BaLaCuS$_3$(012) (Pnma) by r²SCAN+rVV10 → surface energy 0.8 J/m²